{"formula": "clean (100) surface of TiN", "case": "tricarbonyl(1,3-cyclohexadiene)ruthenium adsorbed on a full inhibitor layer of trimethoxy(propyl)silane (bound by Si(nPr)(OMe)3 → SiC5H13O2* + CH3O*; 1.7 per nm²), A = 1.78 nm² per cell", "xc": "rev-vdW-DF2//r²SCAN+rVV10", "remark": "not checked against measurements", "energy of molecular adsorption, with negative values meaning bound [eV]": -0.44}
{"formula": "amorphous SiO2 with 4.1 OH per nm²", "case": "MoO2Cl2 adsorbed on a full inhibitor layer of (dimethylamino)dimethyl(3,3,3-trifluoropropyl)silane (bound by SiMe2(C2H4CF3)(NMe2) + H* → SiC5H10F3* + C2H7N; 2.1 per nm²), less one molecule per cell,, 1.45 nm² cell", "xc": "rev-vdW-DF2//r²SCAN+rVV10", "remark": "not checked against measurements; one patch of a glass that a learned potential made; the slab has a lower form", "energy of molecular adsorption, with negative values meaning bound [eV]": -0.62}